According to rev-vdW-DF2, CdI2-type HfSe2 (-1% [0001] uniaxial strain) has a lowest optical phonon at the zone centre (negative if imaginary) of 95.39 cm⁻¹, a mean lattice thermal conductivity at 300 K of 8.085 W/(m K), a lattice thermal conductivity across the c axis at 300 K of 10.75 W/(m K), a lattice thermal conductivity along the c axis at 300 K of 2.763 W/(m K) and a mean lattice thermal conductivity at 300 K with a single isotope of each element of 8.169 W/(m K).
At the HSE06 level, Sr3Bi2 in P-3m1 shows a lowest optical phonon at the zone centre (negative if imaginary) of 55.66 cm⁻¹.
At the PBEsol level, ordered AlAs0.75Sb0.25 in Pmm2 (under biaxial strain of +0.5% in the (001) plane) shows a lowest optical phonon at the zone centre (negative if imaginary) of 65.43 cm⁻¹, a mean lattice thermal conductivity at 300 K of 36.22 W/(m K) and a mean lattice thermal conductivity at 300 K with a single isotope of each element of 36.59 W/(m K).
According to PBEsol, InAl2As3 in I-4m2 has a lowest optical phonon at the zone centre (negative if imaginary) of 60.96 cm⁻¹.
According to HISS, Ta2MoN3 in R32 (+1% [0001] uniaxial strain) has a lowest optical phonon at the zone centre (negative if imaginary) of 176.5 cm⁻¹.
According to r²SCAN, Hf2W3 in R-3m has a lowest optical phonon at the zone centre (negative if imaginary) of 122.2 cm⁻¹.
According to r²SCAN, BeSe in P42/mnm (-2% uniaxial strain along [001]) has a lowest optical phonon at the zone centre (negative if imaginary) of 41.82 cm⁻¹, a mean lattice thermal conductivity at 300 K of 40.87 W/(m K), a lattice thermal conductivity across the c axis at 300 K of 32.97 W/(m K), a lattice thermal conductivity along the c axis at 300 K of 56.66 W/(m K) and a mean lattice thermal conductivity at 300 K with a single isotope of each element of 52.16 W/(m K).
At the HSEsol level, Pt2Al3 in I4/mmm shows a lowest optical phonon at the zone centre (negative if imaginary) of 80.85 cm⁻¹.